Simulation summary

Task: estimate the TASK result for interstitial O near the interface of amorphous ZrO2 on amorphous SiO2 (0.6 Å into the amorphous ZrO2 from interface 1, bonded to 2 O at charge +2, bonded to 2 Si + 1 Zr at charge -2) (remark: one site in one model; shallow levels aren't counted; includes a wider rearrangement of the stack; the defect moves or rebonds away from this site; its depth differs with its charge).
Answer: stable defect charge at E$_{F}$ − E$_{V}$ = 0, with E$_{V}$ that of a-ZrO$_{2}$ 1 e and stable charge state at the CBM of amorphous ZrO$_{2}$ -2 e